DFT results

Crystal & Symmetry & System & Functional & Remark & net spin moment [μB/atom] & experiment \\
\hline
Ce2AuO4 & I4/mmm & - & PBEsol & - & 0.24 & - \\
FeCd$_{2}$ClBr$_{5}$ & P3m1 & - & r2SCAN+rVV10 & - & 0.44 & - \\
Co4Ni3Cu & Pmmm & - & PBE & - & 1.10 & - \\
Pt$_{8}$Mn$_{5}$Fe$_{3}$ & Amm2 & - & PBEsol & not the ground state & 1.89 & - \\
CoLa$_{3}$O$_{6}$ & Cmc2$_{1}$ & - & r2SCAN & - & 0.40 & - \\
Co$_{7}$Cr$_{6}$Y$_{3}$C$_{2}$ & P6/mmm & - & PBE & - & 0.26 & - \\
In$_{8}$Co$_{2}$AuAg & P422 & - & PBEsol & - & 0.02 & - \\
CuAu$_{4}$Mn$_{5}$ & Imma & - & PBE & - & 0.44 & - \\
Cd$_{2}$RhMn & Fm-3m & - & PBEsol & - & 0.88 & - \\
Ru$_{2}$CaSrO$_{6}$ & Imm2 & ε_[100] = -1.5%, uniaxial & r2SCAN & - & 0.40 & - \\
LiMn8O13 & R-3 & - & PBE+U & - & 1.41 & - \\
Sb2RuAlO6 & C2/m & at 12 GPa & revTPSS & - & 0.08 & - \\
ReMnCa$_{3}$Se$_{7}$ & I4mm & - & LDA & - & 0.33 & - \\
HfFe$_{2}$BaO$_{6}$ & P4/mmm & in the unit cell of BaAl$_{2}$HfO$_{6}$ & PBEsol & - & 0.44 & - \\
FeNi$_{3}$ & R-3m & - & r2SCAN & - & 1.22 & Fe0.25Ni0.75 (Pm-3m): saturation moment per atom = 1.22 μB (single crystal, 300 K, atomically ordered, volume magnetization) \\
Co & Fd-3m & - & PBEsol & - & 1.73 & Co (hexagonal): saturation moment per atom = 1.715 μB (saturation moment at 0 K) \\
Ca3Gd4Pt4Sn13 & P4/m & - & PBE+U & - & 1.20 & - \\
CuCo & P4/nmm & - & PBE & - & 0.75 & - \\
AlIn$_{2}$Mn$_{2}$ & Cmce & - & PBE & - & 1.03 & - \\
Ti$_{2}$WHfO$_{8}$ & Imm2 & ε = -2.4% along [010], all other strain components zero & r2SCAN & - & 0.17 & - \\
HfTiCrN$_{3}$ & I4mm & sheared by +4.5% between the [110] and [001] axes & PBEsol & - & 0.34 & - \\
FeSrCsO$_{3}$ & Cmce & - & PBE+U & - & 0.00 & - \\
V$_{2}$SSe$_{3}$ & P3m1 & - & r2SCAN+rVV10 & - & 0.32 & - \\
GaSc$_{3}$Cu$_{2}$O$_{8}$ & R-3m & +1.5% (11-20) biaxial strain & r2SCAN & - & 0.14 & - \\